DFT results

crystal  symmetry  theory  average interband dielectric loss factor ε″ over the 800–2500 nm band
Al₃PdRu₂  Cmmm  r2SCAN meta-GGA  17
RhRuYP₂  I-4m2  r2SCAN meta-GGA  27